Simulation summary

MoNa4O2N2 (011) (P-1, #2), Na-terminated, with Na and N beneath, from the bulk band edges by HSE06 → electron affinity 0.5 eV
SnBeAg2S4 (103) (I-42m, #121), Ag-terminated, with S beneath, from the bulk band edges by HSE06 → electron affinity 4.6 eV
GaCuTeSe (110) (Cc, #9), Cu-terminated, with Te beneath, from the bulk band edges by r2SCAN+rVV10 → electron affinity 4.1 eV
Na3BS3 (11-1) (C2/c, #15), S-terminated, with Na beneath, from the bulk band edges by HSE06 → electron affinity 1.9 eV
AlCuTeO6 (100) (P42nm, #102), terminated by 3 O, with CuAlTe, pattern: 1 of 2 that end so beneath, from the bulk band edges by r²SCAN → electron affinity 7.2 eV
CuAg2PSe4 (110) (I-4, #82), Se-terminated, with AgCu beneath, from the bulk band edges by r²SCAN → electron affinity 5.4 eV
Nb2Cs3Cl9 (10-11) (P63/mmc, #194), Cl-terminated, with Cs beneath, from the bulk band edges by r2SCAN+rVV10 → electron affinity 3.5 eV
BaCu(PO4)F (P212121), (001) surface, ending in BaO over O, from the bulk band edges by HSE06 → electron affinity 2.1 eV
Tl6SCl4 (100) (P4/mnc, #128), terminated by Tl (out of TlCl2), with 2 Cl (out of TlCl2) and Tl beneath, from the bulk band edges by HSE06 → electron affinity 2.7 eV
Al2GaN3 (111) (Cm, #8), Ga2AlN3-terminated, with Al3N3 beneath, from the bulk band edges by HSE06 → electron affinity 1.9 eV
kieserite-type ZnSeO4·H2O (010), terminated by 2 O, with 2 H beneath, from the bulk band edges by HSE06 → electron affinity 4.8 eV
ZnRhF5 (C2/c), (001) surface, ending in half a plane of Rh over F, from the bulk band edges by HSE06 → electron affinity 5.8 eV
Rb2BiMoO8P (011) (Ibca, #73), Rb-terminated, with BiO beneath, from the bulk band edges by r²SCAN → electron affinity 1.6 eV
ZnMg2LaP3 (10-12) (P63/mmc, #194), terminated by a half layer of P, with Mg beneath, from the bulk band edges by HSE06 → electron affinity 3.9 eV
Mo2Ca3O7 (110) (Cc, #9), terminated by O (out of CaO), with Ca (out of CaO) and MoO3 beneath, from the bulk band edges by HSE06 → electron affinity 2.2 eV
RhBiO3 (011) (Pnma, #62), terminated by a half layer of Rh, with O and Bi beneath, from the bulk band edges by r²SCAN → electron affinity 3.6 eV
YP5 (10-1) (P21/m, #11), P-terminated, with YP2 beneath, from the bulk band edges by r²SCAN → electron affinity 4.7 eV
ZrBa4O6 (01-12) (R-3c, #167), O-terminated, with 2 Ba beneath, from the bulk band edges by HSE06 → electron affinity -1.1 eV
C2H6KN4O4P (010) (Fdd2, #43), terminated by H (out of NH), with NH (out of NH2), CO, O, H (out of NH2), NH, KP, N (out of NH) and NH2 beneath, from the bulk band edges by r2SCAN+rVV10 → electron affinity 0.1 eV
hexagonal InGdO3 (21-30), terminated by a half layer of O, with 0.5 In (out of GdInO), a half layer of O, GdIn0.5O2 (out of InGdO3) and InGdO3 beneath, from the bulk band edges by HSE06 → electron affinity 3.0 eV
NiMg2O3 (111) (C2/m, #12), MgNiO2-terminated, with Mg2O2 beneath, from the bulk band edges by HSE06 → electron affinity 0.7 eV
BaPr2MnS5 (I4/mcm), (001) surface, ending in half a plane of S over Pr2S, from the bulk band edges by HSE06 (remark: 4f levels left out) → electron affinity 4.5 eV
chalcopyrite Ga0.5Al0.5As (101) (I-42d, #122), terminated by a half layer of As, with Ga, As and Al beneath, from the bulk band edges by r²SCAN → electron affinity 3.4 eV
wurtzite BAs (P63mc), (11-20) surface, ending in BAs over BAs, from the bulk band edges by r²SCAN → electron affinity 3.3 eV
Na2ZnCl4 (Pnma), (010) surface, ending in half a plane of Na over Cl, from the bulk band edges by HSE06 → electron affinity 2.0 eV
ordered Cd0.6Zn0.4Te0.2Se0.8 (152) (Imm2, #44), CdZn2TeSe3-terminated, with Cd2Se beneath, from the bulk band edges by HSE06 → electron affinity 4.5 eV
SbS2 (C2/m), (110) surface, ending in Sb over SbS, from the bulk band edges by r2SCAN+rVV10 → electron affinity 3.7 eV
C2H6K3O8P (P-1), (010) surface, ending in half a plane of K over H, from the bulk band edges by r2SCAN+rVV10 → electron affinity -0.7 eV
RuYO4 (001) (P21/c, #14), RuO-terminated, with O beneath, from the bulk band edges by HSE06 → electron affinity 5.1 eV
wurtzite-derived MoZn3N4 (110), Zn-terminated, with N and Zn beneath, from the bulk band edges by HSE06 → electron affinity 2.7 eV
Rb2PtI6 (Fm-3m), (110) surface, ending in 2 I over Rb2PtI2, from the bulk band edges by r2SCAN+rVV10 → electron affinity 5.5 eV
SnMnZnF6 (10-12) (P-31c, #163), terminated by 2 F, with F beneath, from the bulk band edges by r2SCAN+U → electron affinity 2.9 eV